First-principles data

## MoCl2 adsorbed on Si-terminated Mo3Si(110) precovered with 17.7 Si per nm², 1.35 nm² cell
optB88-vdW//rev-vdW-DF2 results
remark: the same calculation in rev-vdW-DF2 missed its lab check on clean surfaces; the surface itself rearranges; an adsorbed state may be short-lived; the search may have missed a lower arrangement of the layer
formation energy (against Mo(s), HCl(g) and H2(g)): -2.19 eV
change in adsorption energy from the clean surface (positive if weaker): -0.01 eV

## reaction Rh(acac)2* → Rh(acac)* + acac* on Al/Rh-terminated RhAl(110), acac: acetylacetonate
RPBE//rev-vdW-DF2 results
remark: the barrier may be too low, as DFT didn't follow the whole path; the barrier may be far too high, as the path may not begin at the reactant's lowest pose
activation barrier from the adsorbed reactant: 0.19 eV

## β-Si3N4(0001) with surface densities of 6.0 nm⁻² for OH and 6.0 nm⁻² for NH, ordered monolayer of the silanetriol C12H28O3Si (O-H* + R-Si(OH)3 → O-Si(OH)2R* + H2O, R = dodecyl)
optB88-vdW on rev-vdW-DF2 geometries results
remark: not checked against measurements; the silanes aren't cross-linked; the uncoated surface has a lower, rebuilt form; a small difference, which magnifies errors
reaction energy per added molecule (on going from 2.00 to 4.00 per nm², negative if favourable): -1.5 eV

## Co(Me-amd)2 adsorbed on Si-terminated CoSi2(111) precovered with 2.7 N(CH3)2 per nm², 1.49 nm² cell, Me-amd: N,N'-dimethylacetamidinate
RPBE//rev-vdW-DF2 results
remark: the same calculation in rev-vdW-DF2 missed its lab check on clean surfaces; an adsorbed state may be short-lived
adsorption energy (negative if bound): 0.48 eV
change in adsorption energy from the clean surface (positive if weaker): 2.27 eV